Crystal & Symmetry & Theory & Result \\
\hline
Ba5Ir2O9 & P321 & r²SCAN shifted to the HSE06 gap & calculated absorption edge offset above E_g 0.20 eV; energy at which direct absorption first reaches 10 per micrometre 2.58 eV; direct contribution to the absorption coefficient at 589 nm 3.0 per μm; η_max of an ideal 0.5 μm thick solar cell (direct transitions only) 24.4 % \\
orthorhombic K2AgAlAs2 & No. 72 & r²SCAN+rVV10 & ΔE(VB1–VB2) 0.27 eV \\